DFT results

formula; space group; case; theory; remark; result
ordered CuIn0.5Al0.5S2; I-4, #82; -; r²SCAN with HSE06 band edges; -; "p-type pinning energy E_pin(p) − E_VBM -0.10 eV; n-type doping limit below the CBM 0.49 eV"
cinnabar (mercury(II) sulfide); P3221, #154; substitutional Cl on the S site; r²SCAN+rVV10 with HSE06 band edges; -; "ZPL energy for hole capture by the -1 charge state 1.34 eV; dFC (hole capture, initial charge state -1) 0.86 eV; average vibrational quantum for hole capture by a center of charge -1 11 meV; ΔEb (classical, nonradiative hole capture, q = -1) 0.07 eV"
Cu2Al2Te3Se; C2; Cu vacancy; r²SCAN+rVV10 with HSE06 band edges; -; "(-/0) defect level above the top of the valence band 0.06 eV; (-/0) defect level below the bottom of the conduction band 1.99 eV"
scandium orthoniobate; Pnc2, #30; H interstitial, in the growth environment that most promotes this defect; r²SCAN with HSE06 band edges; -; defect formation energy at the valence band maximum (q = +1) -2.37 eV
CuSi2P3; Cc, #9; Cu-site vacancy, in the growth environment that most promotes this defect; r²SCAN with HSE06 band edges; -; energy of defect formation with the Fermi level at the gap centre 0.64 eV
chalcopyrite ZnSnP2; I-42d; neutral Zn vacancy, Zn-rich; DFT-r2SCAN; -; defect formation enthalpy ΔHf 3.29 eV
BaNdGaO4; P212121; interstitial H; DFT-HSE06; 4f levels left out; "(-/+) defect level above the top of the valence band 3.36 eV; (-/+) defect level below the bottom of the conduction band 2.12 eV"
TaAsO4; C2/m; -; r²SCAN+rVV10; -; "E_exf per unit area 15.7 meV/Å²; E_exfol/atom 33 meV atom⁻¹; E_exf (lower-energy stacking) 16.1 meV/Å²"
Zn4BeS5; I-4m2; Al on Be's site; r²SCAN with HSE06 band edges; further charges may be stable; "(-/+) defect level above the top of the valence band 3.53 eV; (-/+) defect level below the bottom of the conduction band 0.23 eV"
MgO; -; Na migration by the interstitial mechanism, rock-salt, charge +1; RPA+ on HSE06's orbitals; this method missed its lab check; energy barrier for migration in three dimensions 0.33 eV
SrLiBS3; Pnma, #62; (010) face, top layer a half layer of Li, then S, from the bulk band edges; DFT-r2SCAN; -; valence band maximum below the vacuum level 5.60 eV
LaHPo; P-6m2, #187; substitutional Sr on the La site; r²SCAN with HSE06 band edges; further charges may be stable; "(-/+) defect level above the top of the valence band 0.85 eV; (-/+) defect level below the bottom of the conduction band 1.39 eV"
Cs3Bi2Br9; P-3m1; Sn on Bi's site; r²SCAN+rVV10 with HSE06 band edges; -; "no. of unpaired electrons for defect charge +1 0.00; no. of unpaired electrons for defect charge 0 1; no. of unpaired electrons for defect charge -1 0.00"
cubic boron nitride; -; substitutional Be on the B site adjacent to substitutional Be on the B site; DFT-HSE06; "a level of Be_B–Be_B(0) may be missing; shallow levels aren't counted"; highest stable charge state 0 e
cadmium oxyorthosilicate; P4/nmm, #129; substitutional F on the O site, 2c site (0.25, 0.25, 0.89); r²SCAN with HSE06 band edges; "further charges may be stable; Its formation energy is below zero at every Fermi level, so either the crystal takes up this defect in bulk, or a competing phase that would limit it isn't listed"; "(0/+) defect level above the top of the valence band 2.50 eV; (0/+) defect level below the bottom of the conduction band 0.02 eV"
PbCuDy; P63mc, #186; (0001) face, top layer Dy, then Pb; DFT-r2SCAN; -; electron work function 3.32 eV